Calculated properties

compound	symmetry	case	functional	result
tetragonal Hf3Ge2	#127	+4.5% shear strain between [001] and [110]	PET-OMAD-S (machine-learned potential)	energy relative to the unstrained cell 10.66 meV/atom; shear stress 4.175 GPa
rhombohedral Na2ZrSeO6	#148	+2% biaxial strain in the (0001) plane	r2SCAN	energy relative to the unstrained cell 8.195 meV/atom; mean in-plane stress, positive in tension 6.022 GPa